Computed values

When the (101) surface plane of Ge3PdSr in I4mm, No. 107 (terminated by half a plane of Sr over Ge) is calculated with DFT-r2SCAN, the electron work function is 2.8 eV.

We ran DFT-r2SCAN on the (001) surface plane of CInRuSc2 in P4/mmm, No. 123 (terminated by RuIn over Sc2C) and found that its electron work function is 4.0 eV.

We ran DFT-r2SCAN on the (10-11) surface plane of O11SrV6 in P6_3/mmc, No. 194 (terminated by half a plane of O over V) and found that its electron work function is 3.7 eV.

We ran DFT-r2SCAN on the (001) surface plane of Al2Pt2Sr in I4/mmm, No. 139 (terminated by Sr over Pt) and found that its electron work function is 2.1 eV.

We ran DFT-r2SCAN on the (101) surface plane of CdMgP4Si2 in I-4, No. 82 (terminated by half a plane of Cd over P) and found that its electron work function is 5.0 eV.

When the (111) surface plane of AuCa4Mg in F-43m, No. 216 (terminated by 3 Ca over Mg3Au) is calculated with DFT-r2SCAN, the electron work function is 2.6 eV.

We ran DFT-r2SCAN on the (110) surface of Zr8C2N3 in C2/m (ending in 2 Zr over CN) and found that its electron work function is 2.9 eV.

When the (001) surface of Ni5Pt2 in C2/m (ending in half a plane of Ni over Pt) is calculated with DFT-r2SCAN, the electron work function is 4.8 eV.

When the (010) surface of La5V3O7Se6 in Pmmn (ending in Se (out of LaOSe) over La) is calculated with DFT-r2SCAN, the electron work function is 4.3 eV.

When the (100) surface plane of AlY2 in Pnma, No. 62 (terminated by Y over Al) is calculated with DFT-r2SCAN, the electron work function is 3.3 eV.

We ran DFT-r2SCAN on the (110) surface plane of tetragonal FeZr2 (terminated by half a plane of Zr over Zr) and found that its electron work function is 3.4 eV.

When the (21-31) surface of NbS in P-6m2 (ending in S over Nb) is calculated with DFT-r2SCAN, the electron work function is 4.6 eV.

When the (100) surface plane of Al6Co5Mn in Cmmm, No. 65 (terminated by Al6Co5Mn over Al6Co5Mn) is calculated with DFT-r2SCAN, the electron work function is 4.8 eV.

When the (110) surface plane of marcasite-type N2Ru (terminated by N over 2 Ru) is calculated with DFT-r2SCAN, the electron work function is 4.8 eV.

We ran DFT-r2SCAN on the (100) surface plane of Hf6N8Sc in Fm-3m, No. 225 (terminated by Hf4N4 over ScHf2N4) and found that its electron work function is 2.1 eV.

We ran DFT-r2SCAN on the (101) surface plane of Au2Mn in I4/mmm, No. 139 (terminated by Mn over Au) and found that its electron work function is 3.6 eV.